VSi2 (vanadium disilicide) (space group P6222, #180), randomly located silicon vacancy defects (V_Si), 12.2 per 100 lattice sites, i.e. 18% of the Si sublattice, ferromagnetic initialization by GGA-PBEsol (remark: the lattice partly rebuilt itself on relaxing; a cell changed shape, which a film might not allow) => typical V–V nearest-neighbor distance 2.91 Å, typical dNN(V→Si) 2.43 Å, typical Si–Si nearest-neighbor distance 2.44 Å